Crystal  Symmetry  System  Functional  d_min(Zn-Ag) [Å]  Zn off-site displacement [Å]
Ag  Fm-3m  In-Zn pair (In on Ag's site and Zn on Ag's site), 108-site supercell, 5.03 Å apart, on lattice sites 5.03 Å apart, sharing 2 host neighbours  r²SCAN  2.86  0.01